{"compound": "In4Sn", "space_group": "C2/m", "method": "PET-OMAD-S (machine-learned potential)", "remark": "doubtful", "atomic volume [Å^3/atom]": 25.8}
{"compound": "ordered Cd0.125Zn0.875Te", "space_group": "P3m1", "method": "LDA+U", "electron effective mass [m₀]": 0.08}